First-principles data

MgCdFe₁₅Ge₇O₃₂ [R3m, #160] / r²SCAN+U / bulk modulus B 179 GPa